Computed values

DFT-HSE06 run on BaRh2Sn (P6_3/mmc), -2% (10-10) biaxial strain finished: density of states within about 0.2 eV of the Fermi level = 0.307 states/eV per atom, energy relative to the unstrained cell = 6.979 meV/atom, mean in-plane stress, positive in tension = -2.380 GPa
DFT-HSE06 run on IrRh6In (P4/mmm) finished: density of states within about 0.2 eV of the Fermi level = 0.578 states/eV per atom
optB88-vdW run on Ti2ZrRuN4 (P-6m2), under 9 GPa pressure finished: density of states within about 0.2 eV of the Fermi level = 0.657 states/eV per atom
rev-vdW-DF2 run on Ti2SnSe6 (P-31m), at 1 GPa finished: density of states within about 0.2 eV of the Fermi level = 0.397 states/eV per atom
LAK run on Ti2CoRuSi2 (R3m) finished: density of states within about 0.2 eV of the Fermi level = 0.564 states/eV per atom
LAK run on Mn2AlZn (P4/mmm) finished: density of states within about 0.2 eV of the Fermi level = 0.485 states/eV per atom, mean Fermi velocity = 5.616 10⁵ m/s, spin polarisation near the Fermi level = -42.99 %, largest spin moment on one atom = 3.873 μB
TM run on SrRu2Sn2 (I4/mmm) finished: density of states within about 0.2 eV of the Fermi level = 0.524 states/eV per atom
GAM run on SbAl2NAs2 (Imm2), lattice parameters set to SbGa2NAs2 values finished: density of states within about 0.2 eV of the Fermi level = 0.318 states/eV per atom
SCAN+rVV10 run on Co3GaAl2In (C2/m) finished: density of states within about 0.2 eV of the Fermi level = 0.392 states/eV per atom, spin polarisation near the Fermi level = 25.88 %, largest spin moment on one atom = 0.498 μB
DFT-r2SCAN run on Ta3Ru4Zn (R-3m), on the lattice of V3Ru4Zn finished: density of states within about 0.2 eV of the Fermi level = 0.268 states/eV per atom, shear modulus (Hill average) = 169.2 GPa, Young's modulus (Hill average) = 450.1 GPa, elastic constant C11 = 677.1 GPa, elastic constant C12 = 322.0 GPa, elastic constant C13 = 321.6 GPa
r2SCAN+D3(BJ) run on Pd7Al (Fm-3m) finished: density of states within about 0.2 eV of the Fermi level = 1.243 states/eV per atom
DFT-PBEsol run on Co2C (Pnnm), -2.25% uniaxial strain along [100] (remark: doubtful: the average over energy may be far from the value at the Fermi level itself, and can even change the other way) finished: density of states within about 0.2 eV of the Fermi level = 0.873 states/eV per atom